r2SCAN meta-GGA predicts that Ba2Au4Sn3Bi (P-4m2) has a ratio of absorption cross-section to particle volume for a small sphere suspended in water at wavelengths of 400 to 700 nm of 21 μm²/μm³ and a ratio of absorption cross-section to particle volume for a small sphere suspended in water at wavelengths of 700 to 1350 nm of 6.7 μm²/μm³. r2SCAN+U predicts that Mn2P5O15 (P2/c) has a local magnetic moment on Mn of 3.78 Bohr magnetons. r2SCAN meta-GGA predicts that Hf2MoNi (Fm-3m) has a mean Bader atomic volume of hafnium of 14.4 Å³, a mean Bader atomic volume of molybdenum of 21.6 Å³ and a mean Bader atomic volume of nickel of 17.0 Å³. r2SCAN meta-GGA gives Y2Zr3Si4 (P2_1/c) an Y 4d PDOS at E_F (states/eV/Y atom) of 0.71, a Zr 4d PDOS at E_F (states/eV/Zr atom) of 1.06 and a Si 3p PDOS at E_F (states/eV/Si atom) of 0.12.